Computed values

## H-terminated Ge(110) (apart from the reaction site), band of the antisymmetric Ge-H stretch of GeH3 bonded to Ge (2 modes per cell) at the reacting site after the step GeH4(g) → GeH3* + H* (at two bonded surface atoms (bare Ge and bare Ge)), 1.4 nm² surface cell
r2SCAN+rVV10 results
remark: the product may have lower forms
harmonic wavenumber (intensity-weighted mean): 2134 cm-1
anharmonic wavenumber (Morse estimate): 2056 cm-1
harmonic wavenumber with D in place of H: 1521 cm-1

## rhodium vacancy at the aluminum-terminated (111) face of RhAl in the CsCl structure, most stable termination, unreconstructed
DFT (r2SCAN) results
remark: not checked against measurements; this ideal face wouldn't be stable in equilibrium
effective formation energy (against the bulk, stoichiometric crystal at 300 °C): 0.47 eV

## Ru2Si (Pnma), off-stoichiometric, +0.2 at.% Si
r2SCAN + transition-state theory with r2SCAN vibrations results
remark: this method missed its lab check on diffusion in compounds; a lower path may exist
Arrhenius activation energy at 300 °C of the net-transport (not tracer) diffusivity of whole formula units (along c): 2.87 eV
log10 of the net-transport (not tracer) diffusivity of whole formula units in cm²/s at 100 °C (along c): -41.1
log10 of the net-transport (not tracer) diffusivity of whole formula units in cm²/s at 300 °C (along c): -27.5
log10 of the net-transport (not tracer) diffusivity of whole formula units in cm²/s at 400 °C (along c): -23.8
prefactor of the net-transport (not tracer) diffusivity of whole formula units (along c): 0.005 cm²/s
activation volume of the net-transport (not tracer) diffusivity of whole formula units (along c): 0.94 atomic volumes

## amorphous SiO2 with 4.1 OH per nm², N atom (in a molecule with no bond to the surface; bonded to 2 C and Si; accepting an H bond from O) of intact adsorbed SiH3(NiPr2), coverage 0.69 per nm²
HSE06 ΔSCF on r2SCAN+rVV10 geometries results
remark: its lab check passed, but had no case like this; one small patch, and a learned potential made the glass; the surface is metastable, as it has a lower form; at best metastable, as a reacted form is lower
core-level N 1s binding energy (from the vacuum level of the adsorbate-free surface, calibrated to one measured line): 404.41 eV

## Gd- and F-doped o-ZrO2 (Pca2₁), Gd on 6.25% of cation sites and F on 3.12% of anion sites, σ = 0, Zr30Gd2O62F2 SQS (one configuration), lowest path found for P reversal of 32 f.u., no constraint on the path
HSE06 on r2SCAN+rVV10 geometries results
remark: 4f levels left out
computed band gap (at the transition state): 5.73 eV

## chlorinated monoclinic HfO2(-111), with 2.3 terminal Cl and 6.9 bridging Cl per nm², surface Cl atom (bonded to 3 Hf; 1.0 Å below the surface's top heavy atom; one of 3 alike)
HSE06 ΔSCF on r2SCAN+rVV10 geometries results
remark: its lab check passed, but had no case like this
core-level Cl 2p3/2 binding energy (from the vacuum level, calibrated to one measured line): 206.20 eV

## the gas-phase oxidative addition Ir(EtCp) + CH3OH → IrH(CH3O)(EtCp)
transition-state theory with Eckart tunneling on r2SCAN-D4//ωB97X-D3(BJ) results
remark: the same calculation in ωB97M-V missed its lab check on rates; needs a change of spin, so may be far slower; overstated, as the saddle lies below the reactants; may be far slower at low pressure; strong spin-orbit coupling is left out
log10 of the rate constant in cm³ molecule⁻¹ s⁻¹ (100 °C, singlet path, high-pressure limit): -9.4
log10 of the rate constant in cm³ molecule⁻¹ s⁻¹ (200 °C, singlet path, high-pressure limit): -9.3
log10 of the rate constant in cm³ molecule⁻¹ s⁻¹ (300 °C, singlet path, high-pressure limit): -9.3
log10 of the rate constant in cm³ molecule⁻¹ s⁻¹ (400 °C, singlet path, high-pressure limit): -9.5

## InGaZnO4 (P2/m), vacancy–vacancy complex (V_Zn–V_Zn), Ga and Zn ordered in rows, charge -1, spin 1/2, about C1 symmetry, nucleus: In with 6 O at 2.07 to 2.30 Å, 3.9 Å from the atom with the most spin
hybrid DFT (HSE06) results
remark: the isotropic part lacks core polarization
principal ¹¹⁵In hyperfine value (smallest in size): -4.47 MHz
principal ¹¹⁵In hyperfine value (middle in size): -5.03 MHz
principal ¹¹⁵In hyperfine value (largest in size): -5.24 MHz

## CFC(O)CCO* dissociation into CFCO* and CCO* on Cu(111)
optB88-vdW//rev-vdW-DF2 results
remark: the same calculation in rev-vdW-DF2 missed its lab check
activation barrier from the adsorbed reactant: 0.58 eV

## gas-phase reaction SiH3(CF3) → SiH3 + CF3
CCSD(T)//PBE0-D3(BJ) results
bond dissociation enthalpy at 298 K: 354.3 kJ/mol

## β-Si3N4, cadmium-on-silicon substitution, spin magnetic moments of 2 and 1 μB in charge states 0 and -1, respectively
DD-r2SCAN results
remark: the spin is unsure
mass-weighted displacement ΔQ between the charge states (0/-1): 1.46 amu^½ Å
largest displacement of an atom between the charge states (0/-1): 0.10 Å

## gaseous SnCl, name: tin monochloride
CCSD(T)//ωB97X-D3(BJ) results
remark: not checked against measurements
vertical ionization energy: 7.23 eV
adiabatic ionization energy: 7.16 eV
vertical electron affinity: 1.24 eV
adiabatic electron affinity: 1.37 eV
anion vertical detachment energy: 1.46 eV

## H interstitial near the interfaces of Hf0.5Zr0.5O2 on SiO2 on Si(001), 1.4 Å into the amorphous Hf0.5Zr0.5O2 from interface 3, the second interface of SiO2 with Hf0.5Zr0.5O2, bonded to 1 O at charge +1, bonded to 1 Hf + 1 Zr at charge -1
hybrid DFT (HSE06) results
remark: one site in one model; not converged with the cell's size; this method missed its lab check; includes rebonding
mass-weighted displacement ΔQ between the charge states (+1/-1): 17.5 amu^½ Å

## H-capped silicon (100)-(2×1) surface, one H on each atom of the dimers, reaction Si-H* + SiH3(NSi2H6) → Si-SiH3* + disilazane, 1.18 nm² supercell, gas pressure 10 Pa
transition-state theory on optB88-vdW//r2SCAN+rVV10 results
remark: r2SCAN+rVV10 missed its lab check on sticking probabilities
Arrhenius activation energy of the reaction from the adsorbed state (250 °C): 1.70 eV
log10 of the rate constant of the reaction from the adsorbed state in s⁻¹ (250 °C): -4.5
log10 of the reverse rate constant in s⁻¹ (250 °C): -1.4
log10 of the reaction probability per collision (250 °C): -16.9

## Hf0.75Zr0.25O2 (polar orthorhombic Pca2₁) doped with Ga on 6.25% of the cation sublattice and charge-balanced by vacancies on 1.56% of O sites, cell and ions relaxed to zero stress, single Hf23Zr7Ga2O63 SQS cell
DFT (LDA) results
remark: not checked against measurements
Hill bulk modulus: 223 GPa
Hill shear modulus: 101 GPa

## gallium zinc oxide (amorphous, 1 Ga per 2 Zn), O atom (bonded to 4 Zn at 1.94 to 2.12 Å), quenched, defect-free, sample ID 1
HSE06 on r2SCAN geometries results
remark: such values missed their lab check; a learned potential made the glass
quadrupole coupling C_Q of ¹⁷O: 5.25 MHz